DFT results

Compound, Symmetry, System, Method, "Near-Fermi-level density of states (DOS, window half-width ≈ 0.4 eV) [states/eV per atom]"
NbO, Pm-3m, "P substituting for O, 16.7% P", OFR2, 0.376